Crystal; Case; Theory; Shortest bond from adsorbate N to surface Rh [Å]; N-O bond length within the adsorbate [Å]
NO adsorbed on Rh(111) precovered with 3.0 PF3 per nm²; 1.01 nm² cell; rev-vdW-DF2; 2.02; 1.21